Formula	Symmetry	Functional	Bulk modulus B [GPa]
MnCuSr3O6	C2/c	r2SCAN+U	112